Simulation summary

| crystal | case | functional | remark | transition level above valence band of bixbyite In2O3 (+3/0) [eV] | transition level above valence band of bixbyite In2O3 (+2/+1) [eV] |
|---|---|---|---|---|---|
| O vacancy with 2 N in place of 2 O beside it near the interface of amorphous Al2O3 on bixbyite In2O3(001) | 0.0 Å away from interface 1, within the bixbyite In2O3 | HSE06 hybrid DFT | one site in one model; one charge is only metastable; the defect moves or rebonds away from this site; includes a wider rearrangement of the stack; this method missed its lab check | 2.99 | 4.17 |